Simulation summary

With r²SCAN+rVV10, we obtain for Al0.75Sc0.25N in the flat-layer P6_3/mmc-type hexagonal structure (planarity imposed), 2.08% of cation sites occupied by B (zero stress, one Al35Sc12BN48 special quasirandom structure (SQS)) an effective coordination number of N of 4.3 and a mean bond length of N of 1.962 Å.
Calculations on a Ru atom (in H3N2Ru; bonded to 2 N, and to 2 O of the surface) of the adsorbed product of the step O-Ru(C5H5)* + N2H4 → O-Ru(NHNH2)* + CpH (earlier: RuCp2 binds at O-H and loses Cp as CpH) on (101)-oriented α-cristobalite SiO2 with a single-silanol surface concentration of 4.9 × 10¹⁴ cm⁻² (coverage = 0.61/nm2) with HSE06 ΔSCF on r²SCAN+rVV10 geometries (remark: its lab check passed, but had no case like this; its calibration, in a metal, may not carry over; the product may have lower forms; about the mean of a spin-split line; less sure for a transition metal in a compound) yield a core-level Ru 3d5/2 binding energy (from the vacuum level of the adsorbate-free surface, calibrated to one measured line) of 287.24 eV.